## Cd1 Ga2 P4 Sn1(001) surface [P-42m, tetragonal]
DFT-r2SCAN results
surface energy: 0.9 J/m2